DFT results

Compound, Space group, Theory, Result
Tl2GeBr4Cl2, Imm2, HSE06, computed bandgap 1.63 eV
triclinic Li4CoFe3O8, No. 1, r²SCAN+U, enthalpy of formation -1.84 eV atom⁻¹